DFT results

Within PBEsol, Y-doped wurtzite GaN with Y on 16.7% of cation sites ((0001) thin film under +2% biaxial strain, one quasirandom Ga40Y8N48 supercell) (remark: not checked against measurements) is found to have a unit-cell edge length a of 3.353 Å and a lattice constant c of 5.165 Å.